formula & method & result \\
\hline
Sn (110)/HfB$_2$ (10-11), coincidence cell 2 & r2SCAN+rVV10 & work of separation 1.89 J/m²; shortest distance across 2.36 Å; contact potential 0.0956 eV \\
Ni (100)/tetragonal HfO$_2$ (001) & r2SCAN+rVV10 & shortest distance across 1.99 Å; interface dipole 0.468 eV \\